| compound | case | functional | remark | result |
|---|---|---|---|---|
| initially bare Ru(0001), after adsorbing 5.3 N per nm² | reaction NH3(g) → N(surface) + 3/2 H2(g), 0.76 nm² cell | rev-vdW-DF2//r²SCAN+rVV10 | r2SCAN+rVV10 missed its lab check | mean reaction energy (from zero up to this coverage) -0.09 eV |
| monoclinic (P21/c) HfO2 with Ga on 12.5% of the cation sites and Nb on 12.5% of the cation sites | stress-free, one quasi-random Hf24Ga4Nb4O64 cell | r²SCAN+rVV10 | not checked against measurements | shortest edge of the pseudocubic cell 5.053 Å; middle edge of the pseudocubic cell 5.089 Å; longest edge of the pseudocubic cell 5.285 Å |
| gaseous silicon tetrabromide (SiBr4) | Br atom (bonded to Si; one of 4 alike), molecule in isolation | r²SCAN on r²SCAN+rVV10 geometries | - | Bader charge of Br (ground state) -0.65 e; Bader charge of Br (with the core hole, counting its charge) 0.08 e |
| the gas-phase reaction Pt(CO)3(NMe3) → Pt(CO)3 + NMe3 | - | ωB97M-V//PBE0-D3(BJ) | not checked against measurements | bond dissociation enthalpy at 298 K 26.9 kJ/mol; Gibbs energy of reaction at 298 K and 1 bar -19 kJ/mol; Gibbs energy of reaction at 500 K and 1 bar -52 kJ/mol; Gibbs energy of reaction at 700 K and 1 bar -86 kJ/mol |